{"compound": "non-crystalline Ga-Zn oxide of metal composition Ga:Zn = 2:1", "system": "Zn atom (with a share of the trapped electrons; neighbours O at 1.95, 1.98 and 2.06 Å; nearest metal Ga at 2.31 Å; 2.45 Å from the defect) at interstitial H (charge -1; as a hydroxyl; nearest metals Zn at 2.2 Å, Zn at 2.5 Å, Ga at 2.5 Å, Ga at 2.7 Å and Ga at 2.7 Å)", "method": "r2SCAN meta-GGA", "remark": "not checked against measurements; a learned potential made the glass; the structure isn't a minimum in HSE06; metals trap two of the electrons; includes a lasting rearrangement of the glass; without the cell's charged background, about 0.2 eV higher per unit of positive charge; with the core hole its sign may differ", "initial-state ΔBE(Zn 1s) vs. the Zn mean in the defect-free film [eV]": 0.19, "change in the atom's initial-state Zn 1s binding energy on introducing the defect [eV]": 0.15}
{"compound": "amorphous In-Zn oxide (In:Zn = 2:1)", "system": "Zn atom (bonded to 3 O; to 4 O without the defect; 2.75 Å from the defect) at interstitial H (charge -1; as a hydroxyl; nearest metals In at 2.4 Å, In at 2.6 Å, Zn at 2.7 Å, Zn at 2.7 Å and In at 2.8 Å)", "method": "r2SCAN meta-GGA", "remark": "not checked against measurements; a learned potential made the glass; it may ionize in a larger cell; metals trap two of the electrons, and in HSE06 such forms are almost never as stable as charge +1; without the cell's charged background, about 0.2 eV higher per unit of positive charge; with the core hole its sign may differ", "initial-state ΔBE(Zn 1s) vs. the Zn mean in the defect-free film [eV]": 0.66, "change in the atom's initial-state Zn 1s binding energy on introducing the defect [eV]": 0.87}
{"compound": "non-crystalline Ga-Zn oxide of metal composition Ga:Zn = 1:1", "system": "Zn atom (bonded to 4 O; 3.44 Å from the defect) at an O vacancy holding two H (charge +2; as one H on metal and a hydroxyl; the missing O was bonded to 2 Ga and 1 Zn; nearest metals Ga at 1.5 Å, Zn at 2.4 Å, Ga at 2.5 Å, Zn at 3.1 Å and Zn at 3.3 Å)", "method": "r2SCAN meta-GGA", "remark": "not checked against measurements; a learned potential made the glass; without the cell's charged background, about 0.2 eV higher per unit of positive charge; with the core hole its sign may differ", "initial-state ΔBE(Zn 1s) vs. the Zn mean in the defect-free film [eV]": 0.10, "change in the atom's initial-state Zn 1s binding energy on introducing the defect [eV]": 0.11}
{"compound": "non-crystalline In-Zn oxide of metal composition In:Zn = 1:2", "system": "Zn atom (with a share of the trapped electrons; neighbours O at 1.98, 2.00 and 2.01 Å; nearest metal In at 2.58 Å; 1.82 Å from the defect) at an O vacancy (charge 0; the missing O was bonded to 2 In and 2 Zn; nearest metals In at 1.8 Å, Zn at 1.8 Å, Zn at 2.5 Å, In at 2.7 Å and Zn at 3.1 Å)", "method": "r2SCAN meta-GGA", "remark": "not checked against measurements; a learned potential made the glass; with the core hole its sign may differ", "initial-state ΔBE(Zn 1s) vs. the Zn mean in the defect-free film [eV]": 0.74, "change in the atom's initial-state Zn 1s binding energy on introducing the defect [eV]": 0.63}